Simulation summary

When MoO2Cl2 adsorbed on a full inhibitor layer of butylsilane (bound by SiH3(nBu) → SiC4H11* + ½ H2; 5.6 per nm²) on bare (100) face of TiN (surface cell area 1.78 nm², p = 10 Pa) is calculated with transition-state theory on optB88-vdW//r2SCAN+rVV10 (remark: not checked against measurements; it binds more strongly between the inhibitors; with estimated vibrations), the log10 θ<sub>eq</sub> of the intact molecule at 400 °C, neglecting reactions is -10.5. We ran transition-state theory on optB88-vdW//r2SCAN+rVV10 on Mo(CO)6 adsorbed on H-covered Co(0001) (1 ML, fcc sites) (surface cell area 0.84 nm², p = 10 Pa) (remark: not checked against measurements; another reaction may be faster) and found that its log10 θ<sub>eq</sub> of the intact molecule at 250 °C, neglecting reactions is -8.3. When (1,3-cyclohexadiene)(p-cymene)ruthenium adsorbed on bare Pt(111) slab (surface cell area 1.07 nm², p = 10 Pa) is calculated with transition-state theory on rev-vdW-DF2//r2SCAN+rVV10 (remark: this method missed its lab check on desorption; crowded by its periodic images; its electronic state is in doubt; the adsorbed molecule has a nearly broken bond), the log10 θ<sub>eq</sub> of the intact molecule at 250 °C, neglecting reactions is 0.0. We ran transition-state theory on r2SCAN+rVV10 on tetrakis(dimethylamido)hafnium adsorbed on a full inhibitor layer of butanethiol (bound by BuSH → C4H9S* + ½ H2; 5.9 per nm²) on bare Cu(100) slab (surface cell area 1.01 nm², p = 10 Pa) (remark: not checked against measurements; with estimated vibrations) and found that its log10 θ<sub>eq</sub> of the intact molecule at 250 °C, neglecting reactions is -9.3. We ran transition-state theory on optB88-vdW//r2SCAN+rVV10 on Si(NCO)4 adsorbed on amorphous Si3N4 with 4.3 NH2 and 4.3 NH per nm² (1.16 nm² cell, gas at 10 Pa) (remark: not checked against measurements; one patch of a glass that a learned potential made; the slab has a lower form) and found that its log10 θ<sub>eq</sub> of the intact molecule at 250 °C, neglecting reactions is -6.0. When Si(NCO)4 adsorbed on methylated amorphous SiO<sub>2</sub> with 2.8 Si-CH<sub>3</sub>/nm² and 1.4 OH/nm² (model of SiOCH) (surface cell area 1.45 nm², p = 10 Pa) is calculated with transition-state theory on r2SCAN+rVV10 (remark: not checked against measurements; one patch of a glass that a learned potential made; the slab may have a lower form), the log10 θ<sub>eq</sub> of the intact molecule at 250 °C, neglecting reactions is -7.4. We ran transition-state theory on optB88-vdW//r2SCAN+rVV10 on tetrakis(dimethylamido)hafnium adsorbed on a full inhibitor layer of acetylacetone (enol) (bound by Hacac + OH* → C5H7O2* + H2O; 2.5 per nm²), less one molecule per cell, on amorphous RuO<sub>2</sub> film on Ru(0001) bearing 3.8 OH/nm² (model of the native oxide on Ru) (surface cell area 1.57 nm², p = 10 Pa) (remark: not checked against measurements; its electronic state is in doubt; one patch of a glass that a learned potential made; with estimated vibrations) and found that its log10 θ<sub>eq</sub> of the intact molecule at 250 °C, neglecting reactions is 0.0. We ran transition-state theory on r2SCAN+rVV10 on bis(ethylcyclopentadienyl)ruthenium adsorbed on a full inhibitor layer of p-toluidine (bound by toluidine → C7H8N* + ½ H2; 1.9 per nm²) on bare Ru(0001) slab (surface cell area 1.57 nm², p = 10 Pa) (remark: not checked against measurements; with estimated vibrations) and found that its log10 θ<sub>eq</sub> of the intact molecule at 250 °C, neglecting reactions is -6.7. When tricarbonyl(2,3-dimethylbutadiene)ruthenium adsorbed on 4H-SiC(0001), with one H on each top Si atom (0.98 nm² cell, gas at 10 Pa) is calculated with transition-state theory on optB88-vdW//r2SCAN+rVV10 (remark: not checked against measurements; on the hexagonally stacked one of this polytype's two terraces), the log10 θ<sub>eq</sub> of the intact molecule at 250 °C, neglecting reactions is -8.6. We ran transition-state theory on rev-vdW-DF2//r2SCAN+rVV10 on MoOF4 adsorbed on a full inhibitor layer of bis(dimethylamino)dimethylsilane (bound by SiMe2(NMe2)2 → SiC4H12N* + C2H6N*; 1.3 per nm²) on bare W(110) slab (surface cell area 1.48 nm², p = 10 Pa) (remark: not checked against measurements; with estimated vibrations) and found that its log10 θ<sub>eq</sub> of the intact molecule at 400 °C, neglecting reactions is -5.6. When H2 adsorbed on amorphous WO3 with 4.1 OH per nm² (a model of tungsten's native oxide), carrying the product of Ru(PhEt)(Et-chd) → Ru(PhEt)* + Et-chd (surface cell area 1.46 nm², p = 10 Pa) is calculated with transition-state theory on HSE06-D3(BJ)//r2SCAN+rVV10 (remark: not checked against measurements; one patch of a glass that a learned potential made; the precursor's own reaction is doubtful), the log10 θ<sub>eq</sub> of the intact molecule at 250 °C, neglecting reactions is -7.7. We ran transition-state theory on ωB97M-V//r2SCAN+rVV10 on Hf(NO3)4 adsorbed on a full inhibitor layer of acetic acid (bound by AcOH + OH* → C2H3O2* + H2O; 6.7 per nm²), less one molecule per cell, on amorphous HfO<sub>2</sub> film surface with an areal OH density of 6.7/nm² (surface cell area 1.19 nm², p = 10 Pa) (remark: not checked against measurements; one patch of a glass that a learned potential made; with estimated vibrations) and found that its log10 θ<sub>eq</sub> of the intact molecule at 250 °C, neglecting reactions is -1.1.